First-principles data

According to r2SCAN, Hf4PtAu7Al4 (space group F-43m) (far pair) has a lattice constant a of 13.11 Å and a shortest distance between the two Pt atoms of 5.676 Å. At the PBEsol level, the (110) surface of Fr2NbBr6 (space group Fm-3m) (3.8 Å film) shows a calculated band gap of 0.0 eV. At the MS-B86bl level, Pb incorporated on the In sublattice (Pb_In) (site 3 of 3) in In6AlPSb6 (space group No. 1) (on 1 of 12 sublattice sites) (remark: doubtful: it includes the strain energy of another functional's geometry) shows a substitution energy of 0.9 eV. According to LDA, the ordered Sn0.5Ge0.25Si0.25 (010) surface (space group No. 11) (8.6 Å layer with hydrogen surface passivation) has an ionization potential of 4.7 eV.